Simulation summary

r2SCAN meta-GGA predicts that Ge on Ti's site in anatase TiO2 in I41/amd (net spin 1 μB at charge +1 and 0 μB at charge 0) (remark: one charge would lose its carrier to a band; the host also self-traps holes; from an extrapolated curve; such barriers missed their lab check, and real ones can be far lower) has a hole capture barrier E_b (classical, CCD, initial charge state q = 0) of 0.17 eV and a Marcus barrier height for hole trapping at the defect with charge 0 of 0.21 eV.

HISS predicts that Sr at the Hf position complexed with an O vacancy in monoclinic hafnia in P2_1/c (O site type: 3 × Hf at mean 2.08 Å, spin polarization 1 μB at q = -1 and 0 μB at q = -2) (remark: such barriers missed their lab check, and real ones can be far lower) has an electron capture barrier E_b (classical, CCD, initial charge state q = -1) of 0.00 eV and a Marcus barrier for conduction-band electron capture by the -1 charge state of 0.00 eV.

HSE06 hybrid DFT gives a H interstitial complexed with an O interstitial in 4H-silicon carbide (spin state with total moment 1 μB for defect charge 0 and 0 μB for defect charge -1, metastable form of the defect at charge 0) (remark: one charge is never the lowest (negative U); from an extrapolated curve; such barriers missed their lab check, and real ones can be far lower) a hole capture barrier E_b (classical, CCD, initial charge state q = -1) of 0.03 eV.

DD-r2SCAN predicts that As at the O position in m-zirconium dioxide (O site surrounded by 3 Zr atoms averaging 2.09 Å away, m_tot(q = +6) = 1 μB, m_tot(q = +5) = 0 μB, q = +6 not in its ground-state configuration) (remark: it has rearranged away from the named sites; one charge is never the lowest (negative U); an unsure charge correction; the host also self-traps holes; such barriers missed their lab check, and real ones can be far lower) has a hole capture barrier E_b (classical, CCD, initial charge state q = +5) of 0.14 eV and a Marcus barrier height for hole trapping at the defect with charge +5 of 0.15 eV.

HISS gives P at the O position in beta-gallium(III) oxide (O site surrounded by 3 Ga atoms averaging 1.87 Å away, m_tot(q = +2) = 1 μB, m_tot(q = +1) = 0 μB, q = +2 not in its ground-state configuration) (remark: one charge is never the lowest (negative U); the host also self-traps holes; from an extrapolated curve; such barriers missed their lab check, and real ones can be far lower) a hole capture barrier E_b (classical, CCD, initial charge state q = +1) of 0.05 eV.

HSE06 hybrid DFT gives Al at a substitutional site complexed with a Fe interstitial in c-silicon (net magnetization 4 μB (q = +1), 3 μB (q = 0)) (remark: from an extrapolated curve; such barriers missed their lab check, and real ones can be far lower) a hole capture barrier E_b (classical, CCD, initial charge state q = 0) of 0.02 eV.

HISS gives N at the O position in A-type lanthana (net magnetization 1 μB (q = +2), 0 μB (q = +1)) (remark: one charge is never the lowest (negative U); such barriers missed their lab check, and real ones can be far lower) an electron capture barrier E_b (classical, CCD, initial charge state q = +2) of 0.90 eV and a Marcus barrier for conduction-band electron capture by the +2 charge state of 0.67 eV.

HSE06 hybrid DFT gives interstitial Mo in alpha-Al2O3 in R-3c (net spin 1 μB at charge +1 and 0 μB at charge 0) (remark: such barriers missed their lab check, and real ones can be far lower) an electron capture barrier E_b (classical, CCD, initial charge state q = +1) of 0.24 eV and a Marcus barrier for conduction-band electron capture by the +1 charge state of 0.23 eV.

r2SCAN meta-GGA predicts that C at the O position complexed with a Li interstitial in low quartz (silica) (spin state with total moment 1 μB for defect charge +2 and 2 μB for defect charge +1, metastable form of the defect at charge +2) (remark: one charge is never the lowest (negative U); it has rearranged away from the named sites; the pair isn't bound at some charges; one vibration describes it poorly; such barriers missed their lab check, and real ones can be far lower) has a hole capture barrier E_b (classical, CCD, initial charge state q = +1) of 0.36 eV.